Computed values

- methylated amorphous SiO2 (a model of SiOCH), with 2.8 Si-CH3 and 1.4 OH per nm², reaction O-H* + Ta(NtBu)(NMe2)3 → O-Ta(NHtBu)(NMe2)3* (Ta(NtBu)(NMe2)3 = (tert-butylimido)tris(dimethylamido)tantalum), 1.45 nm² cell, gas at 10 Pa: transition-state theory on HSE06-D3(BJ)//r²SCAN+rVV10 (remark: r2SCAN+rVV10 missed its lab check on sticking probabilities; one patch of a glass that a learned potential made; the product can fall back, so it assumes a further step that takes 1 s; the slab may have a lower form; with estimated vibrations) log10 of the site-normalised net rate (s⁻¹) at 150 °C, parallel reactions not considered 3.4, log10 of the site-normalised net rate (s⁻¹) at 250 °C, parallel reactions not considered 0.4, log10 of the site-normalised net rate (s⁻¹) at 350 °C, parallel reactions not considered -2.5, log10 of the site-normalised net rate (s⁻¹) at 450 °C, parallel reactions not considered -4.7